- rhombohedral Ag2HfTeO6 (R3, No. 146): DFT (r2SCAN) formation energy per atom -1.57 eV/atom
- As2Se3 (R-3m): rev-vdW-DF2 formation energy per atom -0.12 eV/atom; vs lab value: As2Se3 (rhomb): formation enthalpy -102.5 kJ/mol, or -0.2125 eV/atom (298 K)
- triclinic Na2Ni(C3H2O3N3)4·6H2O (P-1, No. 2): r²SCAN+rVV10 formation energy per atom -0.87 eV/atom
- CaFeC (P4/nmm): r²SCAN+rVV10 formation energy per atom 0.00 eV/atom
- orthorhombic Ho2CuSi3 (Fmmm, No. 69): DFT (r2SCAN) formation energy per atom -0.79 eV/atom
- Fe5Ga3Si2 (Cmcm): DFT (r2SCAN) formation energy per atom -0.13 eV/atom
- monoclinic Ca2Pt2Ge (C2/c, No. 15): DFT (r2SCAN) formation energy per atom -1.03 eV/atom
- monoclinic Hf6C5 (C2/m, No. 12): DFT (r2SCAN) formation energy per atom -1.04 eV/atom
- orthorhombic Tc3Si (Immm, No. 71): DFT (r2SCAN) formation energy per atom -0.29 eV/atom
- MgCd2ZnSe4 (I-4): hybrid DFT (HSE06) formation energy per atom -0.95 eV/atom
- tetragonal ordered Hg0.5Cd0.5Te (P-4m2, No. 115): DFT-PBEsol formation energy per atom -0.26 eV/atom
- Sr24BiSb7(BO3)8 (P-3m1): r²SCANh formation energy per atom -2.60 eV/atom
- orthorhombic La3Al2Sn2 (Immm, No. 71): DFT-PBEsol formation energy per atom -0.66 eV/atom
- LiTl2As (R3m): DFT (r2SCAN) formation energy per atom -0.28 eV/atom
- Mg3ZnSe4 (Pmn21): hybrid DFT (HSE06) formation energy per atom -1.27 eV/atom
- La2ZrO5 (Pnma): DFT (r2SCAN) formation energy per atom -3.74 eV/atom
- tetragonal ordered Ga0.75Al0.25P (I-42m, No. 121): r²SCANh formation energy per atom -0.60 eV/atom
- cubic HoZrPt6 (Fm-3m, No. 225): DFT (r2SCAN) formation energy per atom -1.14 eV/atom
- Sc5Pd3 (P63/mcm): DFT-PBEsol formation energy per atom -0.69 eV/atom
- tetragonal Rb2GeTe5 (I4/mcm, No. 140): r²SCAN+rVV10 formation energy per atom -0.59 eV/atom
- MnAlSi (I4/mmm): DFT (r2SCAN) formation energy per atom -0.14 eV/atom
- tetragonal HfNiAu (I4mm, No. 107): DFT (r2SCAN) formation energy per atom -0.55 eV/atom
- Gd(SH)S (P21/c): r²SCAN+rVV10 formation energy per atom -1.54 eV/atom
- tetragonal Lu15InV16O64 (I-4m2, No. 119): DFT (r2SCAN) formation energy per atom -3.18 eV/atom